* clean Si(001)-(2×1) surface, band of the bend of GeH bonded to three Si (2 modes per cell) at the reacting site after the step SiH3CH3(g) → SiH2CH3* + H* (at neighbouring atoms of two dimers in one row (bare Ge and bare Ge)), 2.4 nm² supercell: r2SCAN+rVV10 (remark: the product may have lower forms) mean harmonic wavenumber weighted by IR intensity 571 cm-1, harmonic frequency with H replaced by D 406 cm-1
* amorphous SiO2 surface with 4.1 OH groups per nm², band of the bend of OH bonded to Si (mixed with the Si-O stretch of OH bonded to Si; motion of the slab's own bonds; the 4th highest in wavenumber of 4 such; 3 modes per cell), 1.5 nm² supercell: rev-vdW-DF2 (remark: such values missed their lab check in r2SCAN+rVV10; one small patch, and a learned potential made the glass; less sure, as it couples to atoms that were held) mean harmonic wavenumber weighted by IR intensity 837 cm-1
* β-Si3N4 (space group P63/m), Al on Si's site next to Si on N's site, charge +4, Cs symmetry, local vibrational mode: the 2nd highest of 3, mostly of atoms other than the defect's Al, in a phonon gap: RPBE at r2SCAN's lattice (remark: its lab check passed, but had no case like this) harmonic wavenumber 787 cm-1
* sapphire (Al2O3), defect pair of an Al vacancy and a C substitutional on Al, charge -3, C3 symmetry, local vibrational mode: the highest of 2, 2-fold degenerate: PBEsol at r2SCAN's lattice (remark: its lab check passed, but had no case like this) harmonic wavenumber 1140 cm-1
* HfO2 (space group Pca2_1), defect pair of a H interstitial and a N substitutional on O, charge -2, at a 4-fold site of O, C1 symmetry, local vibrational mode: the highest of 3: RPBE at r2SCAN's lattice harmonic wavenumber 1533 cm-1